Q: What does RPBE//r2SCAN+rVV10 give for the reaction O-InMe2* + OH → O-InMe(OH)* + Me (ligand's substitution by a radical; following O-H* + InMe3 → O-InMe2* + CH4; the grafted In is bonded to one O and one OH of the surface) on α-cristobalite SiO2(101) with 4.9 single silanols per nm² (1.63 nm² cell) (remark: not checked against measurements; an electron probably moves, or a bond changes, on adsorption; the surface has already gained unpaired spins)?
A: The initial-state adsorption energy ΔE_ads (negative if energetically favourable) is -1.42 eV.

Q: What does HSE06-D3(BJ)//r2SCAN+rVV10 with a CCSD(T) cluster correction give for the reaction Si-H* + InMe3 → Si-InMe2* + CH4 (ligand exchange on a hydrogen-ended surface) on Si(110), with one H on each top Si atom (1.25 nm² cell) (remark: not checked against measurements)?
A: The initial-state adsorption energy ΔE_ads (negative if energetically favourable) is -0.53 eV, the overall reaction energy ΔE (isolated reactants → isolated products) is -1.24 eV, the reaction energy ΔE_r before product desorption, referenced to the separated reactants is -1.36 eV and the volatile by-product desorption energy is 0.12 eV.

Task: estimate the r2SCAN+rVV10 result for the etch step (*N)2SiF2 + H(g) → (*N)SiHF2 + *N• (H• breaking the Si-N back bond, from the Si side; once the site has reacted with 1 HF) on non-crystalline Si3N4 with areal densities of 4.3 fluorine atoms/nm² and 4.3 NH groups/nm² (at a site with one Si that starts bonded to F at 1.58, F at 1.58, N at 1.72 and N at 1.74 Å, whose 1.74 Å bond breaks, 1.16 nm² cell) (remark: not checked against measurements; one patch of a glass that a learned potential made; one site of one small amorphous model; the surface is metastable, as it has a lower form).
Answer: binding energy of the reactant to the surface (negative if bound) -0.11 eV